{"compound": "rhombohedral La2Ru3Ir", "space_group": "R-3m", "method": "DFT-r2SCAN", "mean Bader charge (La) [e]": 1.35, "mean Bader charge (Ru) [e]": -0.53, "mean Bader charge (Ir) [e]": -1.12}
{"compound": "tetragonal CaY4Zn5", "space_group": "P4/mmm", "method": "DFT-r2SCAN", "mean Bader charge (Ca) [e]": 1.30, "mean Bader charge (Y) [e]": 1.48, "mean Bader charge (Zn) [e]": -1.45}
{"compound": "triclinic C10H16BrN2O2S4Sb", "space_group": "P-1", "method": "r²SCAN+rVV10", "mean Bader charge (Br) [e]": -0.63}
{"compound": "orthorhombic NiPd5Ga2", "space_group": "Pbam", "method": "DFT-r2SCAN", "mean Bader charge (Ni) [e]": 0.30, "mean Bader charge (Pd) [e]": -0.33, "mean Bader charge (Ga) [e]": 0.68}
{"compound": "orthorhombic FeGeO", "space_group": "Amm2", "method": "DFT-r2SCAN", "mean Bader charge (Fe) [e]": 1.16, "mean Bader charge (Ge) [e]": 0.08, "mean Bader charge (O) [e]": -1.24}
{"compound": "tetragonal ordered Cs0.5K0.5CaBi", "space_group": "P4mm", "method": "r²SCAN+rVV10", "mean Bader charge (Cs) [e]": 0.66, "mean Bader charge (K) [e]": 0.77, "mean Bader charge (Ca) [e]": 1.35, "mean Bader charge (Bi) [e]": -2.07}
{"compound": "orthorhombic Ca2Rh5Ge4", "space_group": "Fmmm", "method": "DFT-r2SCAN", "mean Bader charge (Ca) [e]": 1.46, "mean Bader charge (Rh) [e]": -0.70, "mean Bader charge (Ge) [e]": 0.15}
{"compound": "ψ-Au3In2", "method": "DFT-r2SCAN", "mean Bader charge (Au) [e]": -0.54, "mean Bader charge (In) [e]": 0.81}
{"compound": "rhombohedral Y3Zr3TaN8", "space_group": "R-3m", "method": "DFT-r2SCAN", "mean Bader charge (Y) [e]": 1.90, "mean Bader charge (Zr) [e]": 2.21, "mean Bader charge (Ta) [e]": 2.51, "mean Bader charge (N) [e]": -1.86}
{"compound": "monoclinic BaLaPd2", "space_group": "P2_1/m", "method": "DFT-r2SCAN", "mean Bader charge (Ba) [e]": 1.12, "mean Bader charge (La) [e]": 1.41, "mean Bader charge (Pd) [e]": -1.26}
{"compound": "orthorhombic Sr3Mg2Al9", "space_group": "Immm", "method": "DFT-r2SCAN", "mean Bader charge (Sr) [e]": 1.27, "mean Bader charge (Mg) [e]": 1.43, "mean Bader charge (Al) [e]": -0.74}
{"compound": "tetragonal RhPt9In2", "space_group": "P4/mmm", "method": "DFT-r2SCAN", "mean Bader charge (Rh) [e]": 0.34, "mean Bader charge (Pt) [e]": -0.29, "mean Bader charge (In) [e]": 1.15}
{"compound": "monoclinic ZrCr5P3", "space_group": "P2_1/m", "method": "DFT-r2SCAN", "mean Bader charge (Zr) [e]": 1.62, "mean Bader charge (Cr) [e]": 0.63, "mean Bader charge (P) [e]": -1.59}
{"compound": "trigonal RbKPbF6", "space_group": "P-31c", "method": "DFT-r2SCAN", "mean Bader charge (Rb) [e]": 0.93, "mean Bader charge (K) [e]": 0.91, "mean Bader charge (Pb) [e]": 2.49, "mean Bader charge (F) [e]": -0.72}
{"compound": "monoclinic BaRhAl11", "space_group": "C2/m", "method": "DFT-r2SCAN", "mean Bader charge (Ba) [e]": 1.02, "mean Bader charge (Rh) [e]": -3.38, "mean Bader charge (Al) [e]": 0.21}
{"compound": "hexagonal BaZnGe", "space_group": "P6_3/mmc", "method": "DFT-r2SCAN", "mean Bader charge (Ba) [e]": 1.27, "mean Bader charge (Zn) [e]": -0.10, "mean Bader charge (Ge) [e]": -1.17}
{"compound": "Ti4NbCo3", "space_group": "Pmmm", "method": "DFT-r2SCAN", "mean Bader charge (Ti) [e]": 1.16, "mean Bader charge (Nb) [e]": -0.71, "mean Bader charge (Co) [e]": -1.31}
{"compound": "tetragonal Sc3Zn2", "space_group": "P4/mmm", "method": "DFT-r2SCAN", "mean Bader charge (Sc) [e]": 1.10, "mean Bader charge (Zn) [e]": -1.54}
{"compound": "monoclinic Ba4NiTa10O30", "space_group": "C2", "method": "r²SCAN+U", "mean Bader charge (Ba) [e]": 1.65, "mean Bader charge (Ni) [e]": 1.36, "mean Bader charge (Ta) [e]": 3.06, "mean Bader charge (O) [e]": -1.29}
{"compound": "monoclinic Ta2RhTe6", "space_group": "C2/m", "method": "r²SCAN+rVV10", "mean Bader charge (Rh) [e]": -0.18, "mean Bader charge (Ta) [e]": 1.17, "mean Bader charge (Te) [e]": -0.36}
{"compound": "trigonal InCrTe2", "space_group": "P-3m1", "method": "r²SCAN+rVV10", "mean Bader charge (In) [e]": 0.54, "mean Bader charge (Cr) [e]": 0.98, "mean Bader charge (Te) [e]": -0.76}
{"compound": "orthorhombic LaMnFeO5", "space_group": "Pbam", "method": "r²SCAN+U", "mean Bader charge (La) [e]": 2.20, "mean Bader charge (Mn) [e]": 2.00, "mean Bader charge (Fe) [e]": 1.88, "mean Bader charge (O) [e]": -1.22}
{"compound": "monoclinic InCr5Se8", "space_group": "C2/m", "method": "DFT-r2SCAN", "mean Bader charge (In) [e]": 0.71, "mean Bader charge (Cr) [e]": 1.25, "mean Bader charge (Se) [e]": -0.87}
{"compound": "tr6-CaSi2", "method": "DFT-r2SCAN", "mean Bader charge (Ca) [e]": 1.36, "mean Bader charge (Si) [e]": -0.68}